triclinic Ga23O27N5 in P1 was studied in r2SCAN, where its energy spacing of the two uppermost valence bands equals 0.35 eV.
Within r2SCAN, tetragonal LaY(AsO4)2 in I-4 is found to have an energy spacing of the two uppermost valence bands of 0.00 eV.
monoclinic C4H10BN3 in P2_1/c was studied in r2SCAN+rVV10, where its energy spacing of the two uppermost valence bands equals 0.00 eV.
Within r2SCAN, rhombohedral Sr2BiScO6 in R-3 is found to have an energy spacing of the two uppermost valence bands of 0.03 eV.